The reaction P=O + HF → P(F)-OH of one molecule with one P=O bond in phosphosilicate glass (PSG) with P:Si = 1:8 (Si₃₂P₄O₇₄ model) (at one 1.45 Å bond picked as typical, with the attacked P bonded to O at 1.45, O at 1.57, O at 1.57 and O at 1.58 Å, and the double bond's O to 1 P, in the product) was studied in r2SCAN+rVV10 (remark: the glass is a bond-switching model), where its distance from the attacked P to the double bond's O equals 1.59 Å, its r(P_attacked–F_molecule) equals 1.68 angstrom, its d(F_molecule–H_transferred) equals 2.00 angstrom and its distance from the double bond's O to the transferred H equals 0.97 Å.
The reaction P=O + HF → P(F)-OH of one molecule with one P=O bond in borophosphosilicate glass (Si₂₈B₆P₄O₇₅, B:P:Si = 3:2:14) (at one 1.45 Å bond picked for a low transition state, with the attacked P bonded to 4 O, and the double bond's O to 1 P, in the product) was studied in r2SCAN+rVV10 (remark: the glass is a bond-switching model), where its distance from the attacked P to the double bond's O equals 1.58 Å, its r(P_attacked–F_molecule) equals 1.73 angstrom, its d(F_molecule–H_transferred) equals 2.03 angstrom and its distance from the double bond's O to the transferred H equals 0.97 Å.